DFT results

We ran DFT (r2SCAN) on SrAg2GaS4 [I-42m, #121] and found that its E_F-referenced center of mass of the occupied S 3p partial DOS is -2.88 eV.
When Fe4Rh3Pt [Pmma, #51] is calculated with DFT (r2SCAN), the density of states at the Fermi energy is 0.77 per eV per atom.